Computed values

Within HSE06 with spin-orbit coupling, NaBiSn2Te4 (C2/m) is found to have an Eg (HSE06+SOC) of 0.00 eV.